Crystal & Space group & Method & Result \\
\hline
BiAu$_5$Pd$_4$ & C2/m & HSE06 & computed band gap E$_g$ 0.00 eV \\
WMoCr & P3m1 & r2SCAN & orbital-resolved DOS at E$_F$ for W 5d (eV⁻¹ per W atom) 0.28; orbital-resolved DOS at E$_F$ for Mo 4d (eV⁻¹ per Mo atom) 0.31; orbital-resolved DOS at E$_F$ for Cr 3d (eV⁻¹ per Cr atom) 0.60 \\
Pt$_3$Ru$_3$V$_2$ & Pmmm & r2SCAN & average interband dielectric loss factor ε″ over the 800–2500 nm band 69 \\
C$_{10}$H$_{12}$BrNO$_3$S & P2$_1$ & r²SCAN with spin–orbit coupling & r2SCAN band gap with spin-orbit coupling 3.66 eV \\